First-principles data

* AbA/BaB/AcA/BaB/AbA-stacked 5-layer WS2, stacking order: bottom → top, anions: uppercase: rev-vdW-DF2 (remark: not checked against measurements) valence band maximum with respect to the top-surface vacuum level -5.334 eV, CBM energy referenced to the top-surface vacuum level -4.270 eV
* 5-layer stack of BN in Ab Ca Ab Bc Cb stacking, stacking order: bottom → top, anions: uppercase: rev-vdW-DF2 (remark: not checked against measurements) valence band maximum with respect to the top-surface vacuum level -5.806 eV, CBM energy referenced to the top-surface vacuum level -1.746 eV